DFT results

PET-OMat-S (machine-learned potential) gives Mg2Hg4Se5Te [P3m1] an average volume per atom of 31 A^3/atom.

hybrid DFT (HSE06) predicts that RbK2ReO4 [I-4] (+1.6% biaxial strain in the (001) plane, other dimensions held) has a lowest optical phonon frequency at Γ (imaginary shown as negative) of 67.93 cm^-1.

DFT-PBEsol predicts that WRuCu2 [Ama2] has a ρ(300 K) of 38 μΩ cm.

DFT (r2SCAN) predicts that NaIn2Br3 [Immm] has a static dielectric constant κ of 26.